DFT results

r2SCAN meta-GGA predicts that BaCaZnSb2 (Cmc21) has a volumetric mass density of 5.102 g/cm3, an avg. NN distance r_NN of 2.995 Å, an a-axis length of 4.661 Å, a unit cell dimension b of 18.33 Å, a lattice parameter c of 7.412 Å and a mean first-shell distance ⟨R⟩ for the Sb site of 3.094 Å.

PET-OMat-S (machine-learned potential) predicts that CaF6Re (R-3, no. 148) (+2% (11-20) biaxial strain) has a strain-induced change in total energy of 1.095 meV per atom and an average of the two in-plane principal stresses (tension taken as positive) of 0.758 GPa.

r2SCAN meta-GGA gives ordered Mg0.875Zn0.125O (Cmmm, no. 65) a heat of formation of -2.86 eV/atom.

BEEF-vdW predicts that PtRh2Sc (P4/mmm, no. 123) (remark: without LO-TO splitting) has a top zone-centre optical mode of 226 1/cm.

MACE-MPA-0 (machine-learned potential) gives In4SiO8 (C2/m) a cell volume per atom of 13.6 A^3/atom.

WC gives AgCo2Y (P4/mmm, no. 123) an electronic density of states near the Fermi level (within about 0.2 eV) of 1.125 states/eV per atom, a mean Fermi speed of 2.180 10⁵ m/s, an electron spin polarization in an energy window around E_F of -87.28 % and a maximum local spin moment of 0.952 Bohr magnetons.

GFN1-xTB (tight binding) gives ordered AlP0.4As0.6 (I-4m2, no. 119) a cell volume per atom of 21.5 A^3/atom.

DFT-LDA predicts that CaIn2Se4 (I422, no. 97) has a heat of formation of -0.88 eV/atom.

r2SCAN meta-GGA predicts that InN4Sc2Y (I4/mmm, no. 139) has a softest optical mode frequency at q = 0 (negative if unstable) of 143.2 1/cm, an isotropic average of the lattice thermal conductivity tensor at 300 K of 8.242 W m⁻¹ K⁻¹, a phonon thermal conductivity perpendicular to the c-axis at 300 K of 8.671 W m⁻¹ K⁻¹, a lattice thermal conductivity parallel to c (300 K) of 7.385 W m⁻¹ K⁻¹ and a direction-averaged lattice contribution to the thermal conductivity at 300 K with every element isotopically pure of 8.245 W m⁻¹ K⁻¹.

GW (G0W0 from r2SCAN) predicts that FO3SeY (P21/m, no. 11) (uniaxial strain ∥ [100]: +1.5%) has a computed E_g of 6.62 eV.

HSE06 hybrid DFT gives GaGeTe (C2/m, no. 12) (uniaxial strain ∥ [100]: +2.25%) a computed E_g of 0.64 eV.

r2SCAN meta-GGA predicts that Br4Cl2CsLiSn (C2, no. 5) has an a-axis length of 6.747 Å, a unit cell dimension b of 11.89 Å, a lattice parameter c of 8.083 Å, a volumetric mass density of 3.329 g/cm3, an avg. NN distance r_NN of 2.651 Å and a β (conventional cell) of 92.68 deg.

SCAN0 predicts that AcN4PZn2 (I-42m, no. 121) has a computed E_g of 3.65 eV.

DFT (PBEsol) predicts that stannite Cu2GeSe4Zn (I-42m, no. 121) (+2% (001) biaxial strain) has a strain-induced change in total energy of 3.980 meV per atom and an average of the two in-plane principal stresses (tension taken as positive) of 1.448 GPa.

r2SCAN meta-GGA gives ordered In0.25Ga0.5Al0.25As (Pmm2, no. 25) (+2.4% biaxial strain in (100), no Poisson relaxation) a strain-induced change in total energy of 13.95 meV per atom and an average of the two in-plane principal stresses (tension taken as positive) of 3.660 GPa.

PET-OMAD-S (machine-learned potential) predicts that C2GaV4Zn (P-6m2, no. 187) has a heat of formation of -0.51 eV/atom.

MACE-MPA-0 (machine-learned potential) predicts that CdInAsS (R3m) (-0.75% uniaxial strain along [0001]) has a cell volume per atom of 28.0 A^3/atom.

r2SCAN meta-GGA predicts that GeMg2Se4 (Fd-3m, no. 227) (P = 4.5 GPa) has a cell volume per atom of 21.6 A^3/atom.

mBEEF gives C4Si3Ti (R3m, no. 160) a cell volume per atom of 10.9 A^3/atom.

r2SCAN meta-GGA predicts that La2Zr2O5Se2 (I4/mmm) (at 6 GPa) has a computed E_g of 2.13 eV.

SCAN predicts that Bi2Sb2SeSTe4 (P2/m) (remark: doubtful: it includes the strain energy of another functional's geometry) has a mixing energy relative to BiSbSeTe2 and BiSbSTe2 in the P2/m structure of 3.654 meV per atom.

PET-OMAD-S (machine-learned potential) predicts that CuGe2PdSr (I-4m2, no. 119) has a B_0 of 80 GPa.

DFT (PBEsol) gives Sr3TaN3 (Cmcm) (remark: without LO-TO splitting) a top zone-centre optical mode of 773 1/cm.

PET-MAD-S 1.6 (machine-learned potential) predicts that VAgGa (P4/nmm) has a heat of formation of -0.11 eV/atom.

DFT (PBEsol) gives Ge3LaPt (I4mm, no. 107) (uniaxial strain ∥ [001]: +3%, transverse dimensions constant) an electronic density of states near the Fermi level (within about 0.2 eV) of 0.271 states/eV per atom, a strain-induced change in total energy of 8.500 meV per atom and a uniaxial normal stress (compression negative) of 4.373 GPa.

r2SCAN meta-GGA predicts that Ba2PdRh (R3m, no. 160) (uniaxial strain ∥ [1-100]: +2.25%, transverse dimensions constant) has a softest optical mode frequency at q = 0 (negative if unstable) of 46.75 1/cm.

HSEsol predicts that CSi5 (P-6m2, no. 187) (uniaxial strain ∥ [1-100]: -1%) has a cell volume per atom of 16.3 A^3/atom.

HSE03 gives C3Si2Ti (Pmm2, no. 25) (fixed ZrSi2C3 cell) a computed E_g^dir of 2.089 eV.

DFT (PBEsol) gives ordered PbGe0.5Si0.5S4 (C2/m, no. 12) (remark: without LO-TO splitting) a top zone-centre optical mode of 404 1/cm.

HSE06 hybrid DFT gives Hg3Pt2Sr (P6/mmm, no. 191) (strained +1.12% in shear between [0001] and [11-20]) a computed E_g of 0.00 eV.

AM05 gives BNi2 (P63/mmc, no. 194) (remark: without LO-TO splitting) a top zone-centre optical mode of 691 1/cm.

HSE06 hybrid DFT predicts that Mg4NiTl (I422, no. 97) (remark: without LO-TO splitting) has a top zone-centre optical mode of 269 1/cm.